DFT results

crystal	space group	case	functional	remark	result
Ni3Co3Fe	P63/m	-	mTASK	-	net spin moment 1.5 μ_B/atom
CoAuNa2O4	Pm	-2% biaxial strain in the (100) plane	DFT-PBEsol	doubtful	reciprocal of the direction-averaged inverse hole effective mass 4.024 m₀